DFT results

Crystal; Symmetry; Case; Theory; Remark; Result
AuInTe2; P3m1; -; DFT (PBE); -; near-Fermi-level density of states (DOS, window half-width ≈ 0.2 eV) 0.226 states/eV per atom
Ni2SiGe; #26; (010) slab, film thickness 17.3 Å; RPBE; -; near-Fermi-level density of states (DOS, window half-width ≈ 0.2 eV) 0.440 states/eV per atom
WSiC2; #186; (11-20) slab, film thickness 7.8 Å; DFT (PBEsol); -; near-Fermi-level density of states (DOS, window half-width ≈ 0.2 eV) 0.294 states/eV per atom
NbPS; Immm; (001) surface, 18.0 Å film; optB88-vdW; -; near-Fermi-level density of states (DOS, window half-width ≈ 0.2 eV) 0.421 states/eV per atom
CoFe; #65; (010) slab, film thickness 4.0 Å; DFT (PBEsol); doubtful; near-Fermi-level density of states (DOS, window half-width ≈ 0.2 eV) 0.787 states/eV per atom
WCoSi; #62; (100) slab, film thickness 12.0 Å; DFT (PBE); -; near-Fermi-level density of states (DOS, window half-width ≈ 0.2 eV) 0.846 states/eV per atom
IrSn2; Fm-3m; (110) surface, 9.0 Å film; DFT (PBEsol); doubtful; near-Fermi-level density of states (DOS, window half-width ≈ 0.2 eV) 0.698 states/eV per atom
elemental lithium (Li); -; (11-20)-oriented slab, ≈8 Å thick, Li → Y substitution at the outermost Li sites; DFT (PBE); -; near-Fermi-level density of states (DOS, window half-width ≈ 0.2 eV) 1.398 states/eV per atom
TiMo; #65; (100) slab, film thickness 4.8 Å; DFT (PBE); -; near-Fermi-level density of states (DOS, window half-width ≈ 0.2 eV) 1.421 states/eV per atom
Th2Cu; #140; (101) slab, film thickness 11.1 Å; DFT (PBEsol); -; near-Fermi-level density of states (DOS, window half-width ≈ 0.2 eV) 1.275 states/eV per atom
gamma-MoC; P-6m2; (11-20) surface, 5.8 Å film; DFT (PBE); -; near-Fermi-level density of states (DOS, window half-width ≈ 0.2 eV) 0.577 states/eV per atom
B20 manganese silicide; #198; (001) slab, film thickness 4.4 Å; PW91; -; "near-Fermi-level density of states (DOS, window half-width ≈ 0.2 eV) 0.619 states/eV per atom; degree of spin polarisation around E_F -27.77 %; largest local spin magnetic moment μ_spin 2.593 μB"
Lu2Pd2Pb; #127; -; DFT (PBEsol); -; near-Fermi-level density of states (DOS, window half-width ≈ 0.2 eV) 0.537 states/eV per atom
Ta2Mo; #69; (001) slab, film thickness 13.6 Å; SCAN; -; near-Fermi-level density of states (DOS, window half-width ≈ 0.2 eV) 0.927 states/eV per atom
PtBi2; P31m; (10-10) surface, 17.3 Å film; DFT (PBE); -; near-Fermi-level density of states (DOS, window half-width ≈ 0.2 eV) 0.538 states/eV per atom
AgAl5; #12; (100) slab, film thickness 7.1 Å; DFT (PBEsol); doubtful; near-Fermi-level density of states (DOS, window half-width ≈ 0.2 eV) 0.499 states/eV per atom
elemental rhodium (Rh); -; (311)-oriented slab, ≈11 Å thick, Rh → Pt substitution at the outermost Rh sites; DFT (PBEsol); -; near-Fermi-level density of states (DOS, window half-width ≈ 0.2 eV) 1.358 states/eV per atom
B2 nickel monoaluminide; #221; (110) slab, film thickness 4.1 Å; DFT-LDA; -; near-Fermi-level density of states (DOS, window half-width ≈ 0.2 eV) 0.701 states/eV per atom
scandium monosulphide (ScS); -; (001)-oriented slab, ≈8 Å thick, Sc → Sn substitution at the outermost Sc sites; WC; -; near-Fermi-level density of states (DOS, window half-width ≈ 0.2 eV) 0.435 states/eV per atom
ScRuGe; #189; (10-10) slab, film thickness 17.8 Å; DFT-LDA; -; near-Fermi-level density of states (DOS, window half-width ≈ 0.2 eV) 0.504 states/eV per atom
IrPtCoAl3; #99; (110) slab, film thickness 4.1 Å; DFT (PBE); -; near-Fermi-level density of states (DOS, window half-width ≈ 0.2 eV) 1.050 states/eV per atom
NbSTe; R3m; sheet, 2 layers; DFT (PBE); doubtful: the k-mesh, or the interpolation on it, may be too coarse; near-Fermi-level density of states (DOS, window half-width ≈ 0.2 eV) 1.071 states/eV per atom
Pt2GeSi; #11; (010) slab, film thickness 7.3 Å; DFT (PBE); -; near-Fermi-level density of states (DOS, window half-width ≈ 0.2 eV) 0.401 states/eV per atom
MnFePtNi; #99; (110) slab, film thickness 9.5 Å; r2SCAN meta-GGA; -; "near-Fermi-level density of states (DOS, window half-width ≈ 0.2 eV) 0.592 states/eV per atom; degree of spin polarisation around E_F -48.34 %; largest local spin magnetic moment μ_spin 4.133 μB"